We ran r2SCAN ΔSCF on r2SCAN+rVV10 geometries on a surface Zr atom (bonded to 6 O, and to N of the adsorbate; 1.4 Å below the adsorbate-free surface's top heavy atom) beside intact adsorbed Hf(NMe2)4 on hydroxylated monoclinic ZrO2(-111), with 4.5 bridging OH per nm² (coverage 0.75 per nm²) (remark: its lab check passed, but had no case like this; its calibration, in a metal, may not carry over; a bond of the surface opens; less sure for a transition metal in a compound) and found that its core-level Zr 3d5/2 binding energy (from the vacuum level of the adsorbate-free surface, calibrated to one measured line) is 186.02 eV.